Task: estimate the DD-PBE0 on HSE06 geometries result for Mo on Zn's site in wurtzite ZnO [P63mc] (charge +3, spin 1/2, about Cs symmetry, nucleus: Zn with 4 O at 1.95 to 2.09 Å, 3.46 Å from the atom with the most spin, mean of 2 alike) (remark: the isotropic part lacks core polarization).
Answer: isotropic hyperfine coupling constant of ⁶⁷Zn 8.35 MHz and ⁶⁷Zn anisotropic hyperfine constant b (A∥ = a + 2b) 0.62 MHz